First-principles data

When CdZn3STe3 (Pm) (+2% biaxial strain in the (001) plane) is calculated with PBE, the energy relative to the unstrained structure is 4.533 meV per atom and the mean biaxial stress (tension positive) is 1.348 GPa.

When ordered Hf0.5Ti0.5Si (P21/m) (+2.4% biaxial strain in the (001) plane, other dimensions held) is calculated with r2SCAN (remark: doubtful), the energy relative to the unstrained structure is 20.05 meV per atom.

We ran PET-OMat-S (machine-learned potential) on wurtzite CuCl (P63mc) (-1% biaxial strain in the (0001) plane) and found that its energy relative to the unstrained structure is 0.720 meV per atom and its mean biaxial stress (tension positive) is -0.591 GPa.

We ran PET-OMat-S (machine-learned potential) on ZrSnS2Se2 (C2) (-1.5% uniaxial strain along [010]) and found that its energy relative to the unstrained structure is 0.242 meV per atom and its uniaxial stress (tension positive) is -0.142 GPa.

When an isolated sheet of WSSe (-0.75% biaxial strain in its plane) is calculated with PBEsol, the energy relative to the unstrained structure is 1.999 meV per atom and the average in-plane stress σ_2D (+ tensile, − compressive) is -1.307 N/m.

When Y2CoAgBi2 (R3m) (+2% biaxial strain in the (0001) plane) is calculated with PBEsol, the energy relative to the unstrained structure is 7.979 meV per atom and the mean biaxial stress (tension positive) is 2.691 GPa.

When titanium orthosilicate (P2) (-1.5% uniaxial strain along [001]) is calculated with PBEsol, the energy relative to the unstrained structure is 0.440 meV per atom and the uniaxial stress (tension positive) is -0.579 GPa.

When PbGe5 (C2/m) (+3% uniaxial strain along [100]) is calculated with PET-MAD-S 1.6 (machine-learned potential), the energy relative to the unstrained structure is 5.169 meV per atom and the uniaxial stress (tension positive) is 2.126 GPa.